Computed values

compound & space group & case & method & remark & result \\
\hline
TaSiC2(11-20) slab & R3m & thickness t = 8.0 Å & GGA-PBEsol & - & density of states within about 0.2 eV of the Fermi level 0.238 states/eV per atom \\
HfO2 & P42/nmc & (100) surface, 7.1 Å film & GGA-PBEsol & - & mean distance to the nearest neighbour 2.013 Å; distance between the film's outermost nuclei 5.673 Å; shortest distance between two atoms 1.995 Å \\
ZnCdSnO4 & Pmc21 & - & r²SCAN & - & volume 11.9 Å³ per atom \\
HfZrSiGeO8 & P2 & - & GGA-PBE & - & shear modulus (Hill average) 62.50 GPa; Young's modulus (Hill average) 167.9 GPa; highest zone-centre vibration of the computed cell 837.6 cm⁻¹; energy of mixing from HfZrSi2O8 and HfZrGe2O8 in the C222 structure 3.355 meV/atom \\
Pb6SSe5 & P2/m & - & GGA-PBE & - & shear modulus (Hill average) 27.60 GPa; Young's modulus (Hill average) 69.38 GPa; Poisson's ratio (Hill average) 0.257 \\
Heusler VMn2Al(110) slab & Fm-3m & thickness t = 8.1 Å & GGA-PBEsol & doubtful & mean distance to the nearest neighbour 2.423 Å; distance between the film's outermost nuclei 6.440 Å; shortest distance between two atoms 2.346 Å \\
In2Al3P4As & R3m & - & DFT-LDA & doubtful: it includes the strain energy of another functional's geometry & energy of formation -0.41 eV per atom \\
La5Sn3 & P63/mcm & neutral Va_La center (15-fold site), calculated in a cell of 32 atoms & GGA-PBEsol & - & density of states within about 0.4 eV of the Fermi level 1.062 states/eV per atom \\